First-principles data

Q: What does r2SCAN+rVV10 give for the As_S defect (site 2 of 3) in W₃NbS₃Se₅ [Pm] (1 out of 6)?
A: The substitution energy E_sub is 2.1 eV.

Task: estimate the GAM result for the Ta_Ti defect in Mn₂TiGe [Fm-3m] (1 out of 8) (remark: doubtful: it includes the strain energy of another functional's geometry).
Answer: substitution energy E_sub 0.7 eV

Task: estimate the r²SCAN result for the Sn_Sb defect in Au₂Sb [P6₃/mmc] (1 out of 8).
Answer: substitution energy E_sub -0.3 eV

Task: estimate the DFT-LDA result for In substituting for Ag in CaAg2Zn2 [I4/mmm] (1 in 10) (remark: doubtful: it includes the strain energy of another functional's geometry).
Answer: substitution energy E_sub -0.2 eV

Task: estimate the vdW-DF3-opt2 result for Ta substituting for Zr (site 3 of 3) in Zr5Ru6Al [C2/m] (1 in 10) (remark: doubtful: it includes the strain energy of another functional's geometry).
Answer: substitution energy E_sub 0.4 eV

Task: estimate the r2SCAN-L result for the Hf_U defect in ZnNi₄U [F-43m] (1 out of 4) (remark: doubtful: it includes the strain energy of another functional's geometry).
Answer: substitution energy E_sub -0.9 eV

Task: estimate the r²SCAN result for the Pt_Pd defect (site 2 of 5) in Pd₁₄NbSc [P4/mmm] (1 out of 28).
Answer: substitution energy E_sub 0.0 eV

Task: estimate the optB86b-vdW result for the Nb_Ti defect (site 2 of 3) in Ni₆Ti₅Mg [C2/m] (1 out of 10) (remark: doubtful: it includes the strain energy of another functional's geometry).
Answer: substitution energy E_sub 0.4 eV